Simulation summary

monoclinic Cu10AgAu (space group No. 12) by MACE-MPA-0 (machine-learned potential) → bulk modulus 127 GPa
orthorhombic Zr3Ti3Mn2CoPd3 (space group No. 35) by PBEsol (remark: doubtful: it relaxed to a cell whose proportions differ from the given one's by over 8%) → bulk modulus 167 GPa
Ag2CdSiS4 (space group I-42m) by PET-OMat-S (machine-learned potential) → bulk modulus 57 GPa
VMnFeSn (space group F-43m) by optPBE-vdW → bulk modulus 198 GPa
monoclinic Ag2AlInO4 (space group No. 12) by PET-OMAD-S (machine-learned potential) → bulk modulus 136 GPa
orthorhombic Sn2Ge5C (space group No. 35) by PBEsol → bulk modulus 71 GPa
Al2TeSe4 (space group I4/m) by PBEsol+D3(BJ) → bulk modulus 36 GPa
rhombohedral NiPtH6 (space group No. 148) by HSE06 → bulk modulus 36 GPa
orthorhombic SrPd2As2 (space group No. 69) by PBEsol → bulk modulus 92 GPa
Ga4InAs5 (space group I-4m2) by GFN1-xTB (tight binding) → bulk modulus 59 GPa
tetragonal MgLaGa2 (space group No. 123) by PBEsol → bulk modulus 57 GPa
rhombohedral ordered MgS0.5Te0.5 (space group No. 160) by PBEsol → bulk modulus 44 GPa